First-principles data

monoclinic TcAlGe (C2/c, monoclinic)
functional: r2SCAN
magnetic moment: 0.0 μ_B/atom

tetragonal Fe₃CoAl₄ (P4/mmm, tetragonal)
functional: r2SCAN
magnetic moment: 0.1 μ_B/atom